DFT (PBEsol) predicts that a 2D slab of ordered HfS1.5Se0.5 has a conduction band minimum below the vacuum level of 5.2 eV. DFT (PBEsol) predicts that CdZn2S2Te [P3m1] ((11-20) in-plane biaxial strain of +1%, no out-of-plane cell relaxation) has an average nearest-neighbor distance of 2.444 Å, a shortest Cd nearest-neighbour distance of 2.521 Å and a longest center-to-vertex distance in the Cd coordination polyhedron of 2.774 Å. DFT (r2SCAN) gives TiSiC2 [P-4m2] a formation energy from the elements of -0.2 eV per atom. CHGNet 0.3.0 (machine-learned potential) predicts that ordered Hf0.5Ti0.5N [P-6m2] (+1% strain applied along the [1-100] axis) has an E(ε) − E(0) of 0.497 meV/atom and a σ_uniaxial (tensile > 0) of 1.511 GPa. MACE-MPA-0 (machine-learned potential) predicts that Zn2SnSiO6 [R3] (+2.4% biaxial strain in the (0001) plane) has an E(ε) − E(0) of 13.83 meV/atom and a half-trace of the in-plane stress tensor (compression negative) of 8.375 GPa. DFT (PBEsol) predicts that Sr2NiTeO6 [I4/m] (remark: not the ground state) has a maximum local spin moment of 1.523 Bohr magnetons. revPBE gives Mg4SnGe [P4/mmm] a V/N of 25 Å³/atom. DFT (PBEsol) predicts that beta-HGaO2 [Pmn2_1] ((001) in-plane biaxial strain of -1%) has an E(ε) − E(0) of 1.736 meV/atom and a half-trace of the in-plane stress tensor (compression negative) of -3.615 GPa.